DFT results

Calculations on Al3BP3Sb (space group No. 156) with PBEsol yield a volume of 20.0 Å3/atom. Calculations on CuSiN2 (space group No. 33) (pressure: 2.5 GPa) with PBE yield an a of 5.149 Å, a lattice parameter b of 6.297 Å, a lattice parameter c of 5.040 Å, a theoretical density of 4.862 g/cc, a mean nearest-neighbour distance of 1.814 Å and an avg. NN distance at the Cu site (4 neighbors) of 2.037 Å. With PBE, we obtain for a 2D form of ordered ZrS0.5Se1.5 a calculated E_gap of 0.86 eV. Calculations on intermetallic AlV (space group No. 123) with r2SCAN yield a DOS near E_F (about ±0.2 eV) of 0.625 states/eV per atom and a mean Fermi velocity ⟨v_F⟩ of 3.918 10⁵ m/s. With PBEsol, we obtain for PtGeSeTe (space group No. 123) (remark: doubtful) a DOS near E_F (about ±0.2 eV) of 0.381 states/eV per atom. Calculations on TiNbSe2Te2 (space group No. 6) with optB88-vdW yield a volume of 26.0 Å3/atom. With MS2, we obtain for NiAs-type MnSb (AFM stacking of FM (10-10) layers) (remark: doubtful: it includes the strain energy of another functional's geometry) an energy relative to the FM-initialized state of 55.55 meV per Mn atom. Calculations on ordered In0.5Al0.5Bi (space group No. 156) with PBEsol yield a volume of 34.9 Å3/atom.